Simulation summary

We ran r2SCAN on Ta-doped Σ9 (114)[1-10] symmetric tilt grain boundary of fcc Rh (solute swapped for a Rh atom 0.7 Å from the plane of the boundary, one per 1.23 nm² of boundary area) (remark: this method missed its lab check) and found that its dopant or impurity segregation energy, bulk Rh substitutional site as zero (negative if trapped) is 0.04 eV. We ran PBEsol on molybdenum at the coincidence-lattice interface of rhodium (111) with the nitrogen-terminated (111) face of TiN (one solute per 1.00 nm² of interface, lattice-matched at 16:13 surface cells with a 13.9° twist, mismatch strain of -0.4% and -0.4% taken up by TiN) (remark: not checked against measurements; an idealized interface, with no sites tried inside the TiN) and found that its solute binding energy at the most stable site relative to a substitutional site in bulk Rh, negative if bound is -0.73 eV.